1. Fe3Ir2PdNi6 (space group Pmm2, no. 25): HSE12s (remark: doubtful: the cell isn't fully relaxed) atomic volume 13.1 Å3/atom